{"compound": "Hf2N", "space_group": "I41/amd", "system": "on the lattice of Ti2N", "method": "HSE12s", "density of states within about 0.2 eV of the Fermi level [states/eV per atom]": 0.295}
{"compound": "Cr3Ge", "space_group": "Pm-3n, #223", "system": "biaxially strained by -3% in the (001) plane, cell otherwise fixed", "method": "LDA", "density of states within about 0.2 eV of the Fermi level [states/eV per atom]": 0.703}
{"compound": "ZnFeY2C", "space_group": "P4/mmm, #123", "system": "+3.6% [110] uniaxial strain, lateral dimensions fixed", "method": "PBEsol", "density of states within about 0.2 eV of the Fermi level [states/eV per atom]": 0.440, "energy relative to the unstrained cell [meV/atom]": 11.21, "uniaxial stress, positive in tension [GPa]": 5.573}
{"compound": "NbTiLa2Ge2", "space_group": "P-4m2, #115", "system": "biaxial ε_∥ = -1%, (001) plane", "method": "HISS", "density of states within about 0.2 eV of the Fermi level [states/eV per atom]": 0.512, "energy relative to the unstrained cell [meV/atom]": 2.624, "mean in-plane stress, positive in tension [GPa]": -1.775}
{"compound": "TiHfOS", "space_group": "R3m, #160", "method": "LDA", "density of states within about 0.2 eV of the Fermi level [states/eV per atom]": 0.478, "mean Fermi velocity [10⁵ m/s]": 4.017}
{"compound": "Mn2Ge", "space_group": "P63/mmc", "system": "+0.5% biaxial strain in the (0001) plane", "method": "r2SCAN+SOC", "density of states within about 0.2 eV of the Fermi level [states/eV per atom]": 0.527, "largest spin moment on one atom [μB]": 3.430, "largest orbital moment on one atom, in size [μB]": 0.014}
{"compound": "ordered MnSb0.2As0.8", "space_group": "Immm, #71", "method": "LDA", "density of states within about 0.2 eV of the Fermi level [states/eV per atom]": 0.419, "spin polarisation near the Fermi level [%]": 28.79, "largest spin moment on one atom [μB]": 4.151}
{"compound": "NbTi", "space_group": "Imma, #74", "method": "SOGGA", "density of states within about 0.2 eV of the Fermi level [states/eV per atom]": 1.581, "mean Fermi velocity [10⁵ m/s]": 3.070}
{"compound": "SnCdPb2Te4", "space_group": "P4mm, #99", "system": "biaxial ε_∥ = -2.4%, (110) plane", "method": "r2SCAN+SOC", "density of states within about 0.2 eV of the Fermi level [states/eV per atom]": 0.094, "energy relative to the unstrained cell [meV/atom]": 14.54, "mean in-plane stress, positive in tension [GPa]": -3.188}
{"compound": "Sn2Mg2Sr", "space_group": "I4/mmm, #139", "method": "LDA", "density of states within about 0.2 eV of the Fermi level [states/eV per atom]": 0.369}
{"compound": "In2AuPt5", "space_group": "I4/mmm, #139", "method": "OFR2", "remark": "doubtful: the average over energy may be far from the value at the Fermi level itself, and can even change the other way", "density of states within about 0.2 eV of the Fermi level [states/eV per atom]": 0.550}
{"compound": "Hf2CSe", "space_group": "P63/mmc", "method": "LDA", "density of states within about 0.2 eV of the Fermi level [states/eV per atom]": 0.183}
{"compound": "Al3CoSc3Ge2", "space_group": "P-62m, #189", "system": "biaxial ε_∥ = +1.5%, (10-10) plane", "method": "PBEsol", "density of states within about 0.2 eV of the Fermi level [states/eV per atom]": 0.322, "energy relative to the unstrained cell [meV/atom]": 5.412, "mean in-plane stress, positive in tension [GPa]": 3.380}
{"compound": "Sc2HfN", "space_group": "Immm", "method": "HSE06", "density of states within about 0.2 eV of the Fermi level [states/eV per atom]": 0.466, "mean Fermi velocity [10⁵ m/s]": 3.901}
{"compound": "Au2RuCo", "space_group": "I-4m2, #119", "method": "LDA", "density of states within about 0.2 eV of the Fermi level [states/eV per atom]": 1.190, "mean Fermi velocity [10⁵ m/s]": 2.324, "spin polarisation near the Fermi level [%]": -14.86, "largest spin moment on one atom [μB]": 1.653}
{"compound": "SrCaAu2Ga2", "space_group": "P-3m1", "method": "r²SCAN", "density of states within about 0.2 eV of the Fermi level [states/eV per atom]": 0.526, "Drude plasma energy (mean over directions) [eV]": 5.015, "Drude plasma energy (in the basal plane) [eV]": 5.600, "Drude plasma energy (along c) [eV]": 3.567, "resistivity times mean free path, ρλ (mean over directions) [10⁻¹⁶ Ω m²]": 14.44, "resistivity times mean free path, ρλ (in the basal plane) [10⁻¹⁶ Ω m²]": 12.05}
{"compound": "Ir3Nb", "space_group": "Pm-3m, #221", "system": "+1% uniaxial deformation along [110]", "method": "r²SCAN", "density of states within about 0.2 eV of the Fermi level [states/eV per atom]": 0.349, "mean Fermi velocity [10⁵ m/s]": 6.524, "energy relative to the unstrained cell [meV/atom]": 2.551, "uniaxial stress, positive in tension [GPa]": 5.424}
{"compound": "PtPdTi6", "space_group": "Pm-3, #200", "system": "biaxial ε_∥ = +2.25%, (110) plane", "method": "OFR2", "density of states within about 0.2 eV of the Fermi level [states/eV per atom]": 1.266, "energy relative to the unstrained cell [meV/atom]": 8.947, "mean in-plane stress, positive in tension [GPa]": 4.298}
{"compound": "PdTiGeSi", "space_group": "Pmn21, #31", "method": "HSE06", "density of states within about 0.2 eV of the Fermi level [states/eV per atom]": 0.349, "shear modulus (Hill average) [GPa]": 59.76, "Young's modulus (Hill average) [GPa]": 156.2, "Poisson's ratio (Hill average)": 0.307, "longitudinal speed of sound in a polycrystal [km/s]": 5.680, "transverse speed of sound in a polycrystal [km/s]": 2.998}
{"compound": "Ru3IrNi2", "space_group": "P3m1", "method": "PBEsol+SOC", "density of states within about 0.2 eV of the Fermi level [states/eV per atom]": 1.264}
{"compound": "AlCuPdRh", "space_group": "F-43m, #216", "method": "optB88-vdW", "density of states within about 0.2 eV of the Fermi level [states/eV per atom]": 0.261, "mean Fermi velocity [10⁵ m/s]": 6.715}
{"compound": "NiIrZrSi2", "space_group": "I-4m2, #119", "system": "constrained to the ZrCoNiSi2 lattice", "method": "WC", "density of states within about 0.2 eV of the Fermi level [states/eV per atom]": 0.546}
{"compound": "Nb", "space_group": "Im-3m", "system": "-1% biaxial strain in the (001) plane", "method": "LDA", "density of states within about 0.2 eV of the Fermi level [states/eV per atom]": 1.488, "mean Fermi velocity [10⁵ m/s]": 5.730, "energy relative to the unstrained cell [meV/atom]": 2.968, "mean in-plane stress, positive in tension [GPa]": -2.740}
{"compound": "ordered Zr0.5Hf0.5S1.5Te0.5", "space_group": "P3m1, #156", "method": "r²SCAN", "density of states within about 0.2 eV of the Fermi level [states/eV per atom]": 0.221}